compound, method, remark, "energy barrier for hops parallel to the step, at its lower edge [eV]", E_hop for descent over the step (from the upper edge) [eV], E_a for step descent by exchange (initial state at the upper step edge) [eV]
"Nb/Al(100), single adatom at a close-packed step", DFT (PBEsol), "the same calculation in r2SCAN+rVV10 missed its lab check on barriers; the adatom is metastable, as it's lower once it enters or rearranges the surface; it may sink or react before it hops; functionals disagree on its spin", 0.216, 1.988, 0.022